Simulation summary

Compound, Symmetry, Case, Method, Remark, Mean Fermi velocity [×10⁵ m/s]
h-RuZrAs, -, r2SCAN structure, DFT (PBEsol), -, 2.56
Cu2ZrP2, "P-3m1, no. 164", r2SCAN structure, DFT (r2SCAN), -, 6.40
PdBaGe3, "I4mm, no. 107", r2SCAN structure, LAK, -, 8.43
Co6HfGe6, "P6/mmm, no. 191", r2SCAN structure, DFT (PBEsol), -, 3.65
SrZnSb2, Pnma, "r2SCAN structure, axes b < c < a", r2SCAN + SOC, "without dispersion, so weakly bound layers or chains may lie too far apart; its Fermi surface is small, so slight doping could change this greatly", 3.25
pyrite-type RhSe2, "Pa-3, no. 205", r2SCAN structure, r2SCAN + SOC, -, 4.06
Bi2Rh3S2, "C2/m, no. 12", "r2SCAN structure, axes c < b < a", DFT (PBEsol), -, 4.12
Ni2TaTeSe, "Pnma, no. 62", "r2SCAN structure, axes b < a < c", DFT (r2SCAN), "without dispersion, so weakly bound layers or chains may lie too far apart", 3.63
Li2Ga, Cmcm, "r2SCAN structure, axes c < a < b", hybrid DFT (HSE06), -, 10.4
InLa2Ge2, "P4/mbm, no. 127", r2SCAN structure, DFT (r2SCAN), -, 4.79
YPdSi, Pmmn, "r2SCAN structure, axes a < c < b", DFT (PBEsol), -, 4.72
Ni4Ta5P4, "I4/m, no. 87", r2SCAN structure, DFT (PBEsol), -, 3.03